First-principles data

Calculations on orthorhombic HgInF5 (space group Cmcm) with LDA (remark: doubtful: it includes the strain energy of another functional's geometry) yield a formation energy of -2.2 eV per atom.
With r2SCAN, we obtain for tetragonal CdAg2SnTe4 (space group I-42m) a lowest optical phonon at the zone centre (negative if imaginary) of 28.02 cm⁻¹.
Calculations on HfNi2B2 (space group I4/mmm) with PBEsol+DMFT yield a largest lasting moment of a d shell in the paramagnet of 0.087 μB, a largest instantaneous moment of a d shell of 1.074 μB and a mass enhancement of the quasiparticles of 1.187.
With MS-PBEl, we obtain for monoclinic Cu2HgSnSe3Te (space group Cm) (-1.5% biaxial strain in the (010) plane, other dimensions held) a density of states within about 0.2 eV of the Fermi level of 0.069 states/eV per atom.